Y2Pd3ZnSi4 in P-4m2 | PET-OMAD-S (machine-learned potential) | single-crystal elastic constant C44: 51.75 GPa | VRH Poisson's ratio: 0.357 | longitudinal wave velocity of the polycrystalline aggregate: 5.173 km/s | transverse sound velocity v_t of the polycrystalline aggregate: 2.441 km/s | Debye temperature (elastic): 319.5 K
VNbO5 in P4/nmm, #129 | PET-OMAD-S (machine-learned potential) | single-crystal elastic constant C44: 35.13 GPa | VRH Poisson's ratio: 0.278 | longitudinal wave velocity of the polycrystalline aggregate: 5.986 km/s | transverse sound velocity v_t of the polycrystalline aggregate: 3.317 km/s | Debye temperature (elastic): 463.3 K
BiAg3Ca3P2 in P-6, #174 | PBEsol | single-crystal elastic constant C44: 39.63 GPa | VRH Poisson's ratio: 0.265 | longitudinal wave velocity of the polycrystalline aggregate: 4.328 km/s | transverse sound velocity v_t of the polycrystalline aggregate: 2.448 km/s | Debye temperature (elastic): 292.9 K
AlRu5Ti4 in P4/mmm, #123 | SevenNet-l3i5 (machine-learned potential) | single-crystal elastic constant C44: 62.59 GPa | VRH Poisson's ratio: 0.365 | longitudinal wave velocity of the polycrystalline aggregate: 6.501 km/s | transverse sound velocity v_t of the polycrystalline aggregate: 2.995 km/s | Debye temperature (elastic): 412.4 K